formula & case & functional & remark & nearest-neighbour Pd–Sb distance, charge state +1 [Å] & magnitude of the Pd displacement from its lattice site for defect charge +1 [Å] & nearest-neighbour Pd–Sb distance, charge state 0 [Å] & magnitude of the Pd displacement from its lattice site for defect charge 0 [Å] & nearest-neighbour Pd–Sb distance, charge state -1 [Å] & magnitude of the Pd displacement from its lattice site for defect charge -1 [Å] \\
\hline
GaSb & Pd atom occupying a Ga lattice site & HSE & this charge state isn't settled & 2.56 & 0.15 & 2.56 & 0.07 & 2.55 & 0.02 \\